Task: estimate the DFT-HSE06 result for YbBiO2I (#11).
Answer: calculated minimum vertical gap between the valence and conduction bands 1.21 eV, calculated E_g^SOC 0.55 eV and calculated direct gap E_g,dir with spin-orbit coupling included 0.55 eV

Task: estimate the DFT-r2SCAN result for Mo6GaGe (#200).
Answer: number of 4s electrons per germanium atom in filled states 1.2, band center ε_4s − E_F of occupied Ge states -10.27 eV, number of 4p electrons per germanium atom in filled states 2.8 and band center ε_4p − E_F of occupied Ge states -4.39 eV

Q: What does r²SCAN+U give for Sr4ZnFe3O12 (#229)?
A: The electric field gradient (EFG) V_zz at strontium nuclei is 0.05 ×10²¹ V/m², the η of the EFG at Sr is 0.00, the absolute value of eQV_zz/h at the strontium nucleus is 0.356 MHz, the highest ν_NQR(Sr) is 0.059 MHz, the electric field gradient (EFG) V_zz at zinc nuclei is 0.00 ×10²¹ V/m² and the electric field gradient (EFG) V_zz at iron nuclei is -6.30 ×10²¹ V/m².

Q: What does DFT-r2SCAN give for Ca4GeS5 (#79)?
A: The effective mass of conduction electrons within the a–b plane is 0.44 m_e and the m_e*[001] is 0.54 m_e.

Task: estimate the r²SCAN+U result for Li12Mo5O17 (#2).
Answer: elastic modulus c11 199 GPa, elastic modulus c12 73.0 GPa, elastic modulus c13 60.4 GPa, elastic modulus c22 135 GPa, elastic modulus c23 60.7 GPa and elastic modulus c33 231 GPa

Q: What does DFT-r2SCAN give for RbK2Tb(PO4)2 (P-3m1)?
A: The energy separation between the two highest valence bands is 0.00 eV.

Q: What does r²SCAN+rVV10 give for C16H16O4S (P-1)?
A: The electric field gradient (EFG) V_zz at sulfur nuclei is -1.34 ×10²¹ V/m², the η of the EFG at S is 0.50, the absolute value of eQV_zz/h at the sulfur nucleus is 2.25 MHz and the highest ν_NQR(S) is 1.17 MHz.

Task: estimate the DFT-r2SCAN result for ScNi2Pd (#123).
Answer: B_0 161 GPa

Q: What does DFT-HSE06 give for Y2TiTe4 (#12)?
A: The calculated minimum vertical gap between the valence and conduction bands is 1.46 eV and the calculated E_g^SOC is 1.08 eV.

Task: estimate the r²SCAN+rVV10 result for NaAgSnCl6 (#163).
Answer: m_h (∥ ab) 1.7 m_e and hole effective mass along c 1.3 m_e

Task: estimate the r²SCAN+rVV10 result for SiBr2 (C2/c).
Answer: formation energy -0.7 eV per atom

Task: estimate the r²SCAN+rVV10 result for Tl3Bi2CrTe6 (#12).
Answer: Fermi-level DOS projected onto Tl 6s orbitals (per eV per Tl atom) 0.005, Fermi-level DOS projected onto Tl 6p orbitals (per eV per Tl atom) 0.017, Fermi-level DOS projected onto Bi 6s orbitals (per eV per Bi atom) 0.00, Fermi-level DOS projected onto Bi 6p orbitals (per eV per Bi atom) 0.011, Fermi-level DOS projected onto Cr 3d orbitals (per eV per Cr atom) 0.10 and Fermi-level DOS projected onto Te 5s orbitals (per eV per Te atom) 0.003

Q: What does DFT-r2SCAN give for Ti3Nb2B6 (#65)?
A: The 450 nm reflectance is 47 %, the 550 nm reflectance is 48 %, the 633 nm reflectance is 48 % and the 650 nm reflectance is 48 %.

Task: estimate the DFT-r2SCAN result for Zr5TaZn4 (#123).
Answer: fractional change in magnetic moment per fractional change in volume 5.51 and bulk modulus B 116 GPa

Task: estimate the DFT-r2SCAN result for Ca4Pt (#141).
Answer: elastic modulus c11 57.5 GPa, elastic modulus c12 16.4 GPa, elastic modulus c13 18.2 GPa, elastic modulus c33 39.1 GPa, elastic modulus c44 16.1 GPa and elastic modulus c66 13.9 GPa

Q: What does r²SCAN+rVV10 give for NH4Sb(PO4)F·H2O (P-1)?
A: The formation energy is -1.4 eV per atom.